Calculated properties

Q: What does ωB97X-D3(BJ) give for gaseous Ru(allyl)I(CO)2⁺ (doublet, cation of: (allyl)dicarbonyliodoruthenium)?
A: The Hirshfeld spin population on the allyl ligand is 0.07, the Hirshfeld spin on I is 0.61, the lowest CO ligand spin population (Hirshfeld) is -0.01 and the highest CO ligand spin population (Hirshfeld) is 0.03.